DFT results

When ordered Hf0.5Ti0.5Ge in P21/m is calculated with GGA-PBEsol, the mean distance from the Ge site to its 9 nearest neighbours is 2.703 Å.